Computed values

## CF2/α-Al2O3(0001) adsorption system, fluorinated surface with 15.3 bridging fluorine atoms/nm², coverage 0.73 per nm², intact
RPA@PBEsol//r2SCAN+rVV10 results
remark: not checked against measurements
adsorption energy, negative when adsorption is favourable: -0.10 eV

## SrTiO3/BaTiO3 superlattice (perovskite structure, (111) orientation), 3 and 1 cation planes in turn, stress-free
HSE06 on r2SCAN+rVV10 geometries results
remark: not checked against measurements
total energy minus the combined energy of 0.75 SrTiO3 and 0.25 BaTiO3, each in the perovskite structure: 26.7 meV per formula unit

## Al2O3 on GaN(0001), O atom (bonded to 3 Al at 1.72 to 1.85 Å; 4.4 Å from the defect's centre; 5.1 Å into the amorphous Al2O3 from the interface at the Ga face (0001) of GaN) at an O vacancy (charge +2; 3.6 Å into the amorphous Al2O3 from the interface at the Ga face (0001) of GaN) in a stack
PBEsol ΔSCF on HSE06 geometries results
remark: atoms' shifts narrowly missed their lab check; one small model of the interface; the glass has partly ordered; includes a wider rearrangement of the stack
XPS binding-energy shift of O 1s from the same atom's defect-free value: 0.86 eV
O 1s core-level shift in the initial-state approximation, with respect to the same atom in the absence of the defect: 0.82 eV
final-state relaxation contribution to the O 1s BE shift vs. the same atom with no defect: 0.04 eV

## O-atom loss on electron ionization of gaseous OsO3F2 (products: OsO2F2⁺ + O + 2 e⁻)
PBE0-D3(BJ)//ωB97X-D3(BJ) results
remark: not checked against measurements
0 K thermochemical threshold energy: 13.80 eV

## a Si dangling bond (backed by three C) with P in place of the Si near the interface of SiO2 on the polar faces of 4H-SiC, 0.8 Å into the 4H-SiC from interface 1, the Si face, (0001), of 4H-SiC against SiO2
HSE06 results
remark: one site in one model; shallow levels aren't counted
favored charge state with the Fermi energy at the 4H-SiC VBM: 1 e
defect charge state with the Fermi level at the conduction band edge of 4H-SiC: 0.00 e

## Ge on In's site beside a vacancy of Se in free-standing monolayer InSe
r2SCAN+rVV10 results
remark: a lower bound, as the guest's own compounds aren't counted; not checked against measurements
neutral-state formation energy, In-rich, relative to Ge in the cubic diamond structure (Fd-3m): 2.35 eV
neutral-state formation energy, Se-rich, relative to Ge in the cubic diamond structure (Fd-3m): 2.35 eV

## a-InGaZnO4 (cooling rate 3 K/ps), O atom (neighbours Ga at 1.83 Å (which has 4 O), In at 2.07 Å (5 O), Zn at 2.31 Å (5 O); 2.54 Å from the defect) at interstitial H (charge -1; as H on metal; nearest metals Zn at 1.6 Å, Zn at 1.8 Å, Ga at 2.8 Å, Ga at 3.0 Å and In at 3.1 Å)
r2SCAN ΔSCF results
remark: not checked against measurements; a learned potential made the glass; usually not the lowest form at this charge; without the cell's charged background, about 0.2 eV higher per unit of positive charge
oxygen 1s core-level binding energy minus its mean value in the film without defects: -0.80 eV

## splitting of surface-bound N2H4 into surface-bound NH2NH and H on the molybdenum (110) surface already carrying 2.3 cyclopentadienyl ligands per square nanometer, 1.75 nm² cell
harmonic transition-state theory on r2SCAN+rVV10//rev-vdW-DF2 results
remark: the same calculation in rev-vdW-DF2 missed its lab check on clean surfaces' barriers; the barrier may be too high, as the path starts above the reactants' lowest state; any barrier to entering the layer is left out
log10(reaction probability per collision from the gas) at 300 °C, site blocking by the layer ignored: 0.0

## HfO2 in the tetragonal P42/nmc phase, clamped to the polar phase's (101) plane at 0% biaxial strain, in its own lowest orientation
HSE06 on r2SCAN+rVV10 geometries results
remark: not checked against measurements
calculated E_gap: 6.37 eV

## hexafluoroacetylacetone (enol) adsorbed on bare β-Mo2N(001), coverage 0.69 per nm², intact
r2SCAN+rVV10 results
remark: the surface is metastable, as it has a lower form
net atoms-in-molecules (Bader) charge on the adsorbate: -1.56 e
adsorbate-induced work-function shift, Δφ: 0.56 eV

## Pt in Fm-3m, adsorbed atomic O on the (111) surface, unreconstructed, with the B step (close-packed, with a triangular microfacet), on the vicinal (332) surface with terraces 12.8 Å wide, one O per 8.3 Å of step, with O at the step, in an hcp hollow, bonded to 1 Pt of the step's edge and 2 Pt of the terrace
PBEsol results
remark: not checked against measurements; on a coarse k-mesh; may be a saddle
energy relative to the most stable step site: 0.46 eV

## CH3C* → CH2C* + H* step on the Al-terminated γ-TiAl(110) slab
rev-vdW-DF2 results
remark: this method missed its lab check
Ea from the adsorbed reactant: 0.86 eV

## scandium trialuminide (Al3Sc) in Pm-3m, no. 221, freestanding 1.84-nm-thick (100)-oriented thin film, 9 atomic layers, both faces Al-terminated
RPBE on rescaled r2SCAN geometries results
remark: this method missed its lab check on elements' work functions
work function: 4.28 eV

## electron-induced dipolar dissociation of gaseous ScCl3(OH2) into Cl⁻ and ScCl2(OH2)⁺
CCSD(T)//ωB97X-D3(BJ) results
remark: not checked against measurements
0 K thermochemical threshold energy: 8.05 eV

## vanadium disilicide (VSi2) in P6222, no. 180, H hopping between interstitial positions
RPBE on rescaled r2SCAN geometries results
remark: not checked against measurements
[001] migration barrier ΔE_mig without zero-point vibrational energy (ZPVE): 0.39 eV
ZPE-corrected migration barrier in the [001] direction (ZPE from r2SCAN): 0.34 eV

## bare Cu(111) versus amorphous SiO2 with 4.1 OH per nm², initial uptake of tetrakis(ethylmethylamido)hafnium after the inhibitor 3-hexyne (100 Pa; a layer with a one-molecule gap in each cell wherever it stays), precursor at 10 Pa
transition-state theory on r2SCAN+rVV10 (no better than guessing on published processes) results
remark: this method missed its lab check on sticking probabilities; first steps on ideal surfaces, not a film's selectivity; one patch of a glass that a learned potential made; the slab has a lower form; this approach missed its lab check on selectivity; uptake on Cu(111) is rough; uptake on SiO2 may be too high
log10 of the ratio of the uptake rate on Cu(111) to that on SiO2 at 250 °C: -9.0
log10 of the ratio of the uptake rate on Cu(111) to that on SiO2 at 350 °C: -8.8